Computed values

Cu3CsSSe [No. 156] by r2SCAN => lowest optical phonon at the zone centre (negative if imaginary) 58.67 cm⁻¹, mean electronic relative permittivity 4.922, long-wavelength refractive index (mean over directions) 2.219
SnPb2MgS4 [No. 10], uniaxially strained by +2.4% along [100] by r2SCAN => lowest optical phonon at the zone centre (negative if imaginary) 25.89 cm⁻¹
PtAl7 [Fm-3m] by EAM (force field) => lowest optical phonon at the zone centre (negative if imaginary) 93.69 cm⁻¹
AlIn3As3Sb [No. 25], P = 1 GPa by PBEsol => lowest optical phonon at the zone centre (negative if imaginary) 36.68 cm⁻¹
Al2In2As3Sb [No. 25] by PET-OMat-S (machine-learned potential) => lowest optical phonon at the zone centre (negative if imaginary) 45.41 cm⁻¹, mean lattice thermal conductivity at 300 K 12.87 W/(m K), mean lattice thermal conductivity at 300 K with a single isotope of each element 12.93 W/(m K)
ZnGePAs [R3m], at 1 GPa by PET-OMat-S (machine-learned potential) => lowest optical phonon at the zone centre (negative if imaginary) 62.50 cm⁻¹
Pb2CdSnSe4 [R-3m] by PBEsol => lowest optical phonon at the zone centre (negative if imaginary) 41.60 cm⁻¹
SiSn [No. 186] by PET-OMat-S (machine-learned potential) => lowest optical phonon at the zone centre (negative if imaginary) 35.87 cm⁻¹